crystal & case & method & remark & F 1s BE (vs. E$_{vac}$ of the adsorbate-free surface, one-point calibration to experiment) [eV] \\
\hline
amorphous HfO$_{2}$ surface at a coverage of 6.7 F atoms per nm² & F atom (bonded to Hf of the surface) of reacted XeF2 (split into Xe (with no bond to the surface) and 2 × F (on Hf)), at a coverage of 0.84/nm² & PBEsol ΔSCF on r2SCAN+rVV10 geometries & its lab check passed, but had no case like this; one small patch, and a learned potential made the glass; the surface is metastable, as it has a lower form; other products may be lower & 689.34 \\